Within r2SCAN+rVV10 with HSE06 band edges, the HgCdTe2(001) [zincblende (100)]/YF3(010) interface is found to have a valence offset (film less substrate) of 5.73 eV and a conduction offset (film less substrate) of -4.15 eV. Within r2SCAN+rVV10 with HSE06 band edges, the CaF2(111)/CdBr2(0001) [4H polytype] interface is found to have a valence offset (film less substrate) of -1.29 eV and a conduction offset (film less substrate) of 4.31 eV. the WSe2(0001)/BeSe(110) interface was studied in r2SCAN+rVV10 with HSE06 band edges, where its valence offset (film less substrate) equals 1.33 eV and its conduction offset (film less substrate) equals -0.591 eV. the CaF2(110)/ZnO(11-20) interface, fit 3 was studied in r2SCAN+rVV10 with HSE06 band edges, where its valence offset (film less substrate) equals -2.74 eV and its conduction offset (film less substrate) equals 4.23 eV. Within r2SCAN+rVV10 with HSE06 band edges, the ZnSe(110)/InP(110) interface is found to have a valence offset (film less substrate) of -0.440 eV and a conduction offset (film less substrate) of 0.519 eV. the PbTe(100)/Sr3GeO(010) interface was studied in r2SCAN+rVV10 with HSE06 band edges, where its valence offset (film less substrate) equals -0.934 eV and its conduction offset (film less substrate) equals -1.21 eV. the rhombohedral InSe(0001)/NaYS2(0001) interface was studied in r2SCAN+rVV10 with HSE06 band edges, where its valence offset (film less substrate) equals -1.05 eV and its conduction offset (film less substrate) equals -3.10 eV. the Nd2O2Se(0001)/La2Si2O7(001) interface was studied in r2SCAN+rVV10 with HSE06 band edges (remark: 4f levels left out), where its valence offset (film less substrate) equals 2.79 eV and its conduction offset (film less substrate) equals -1.17 eV.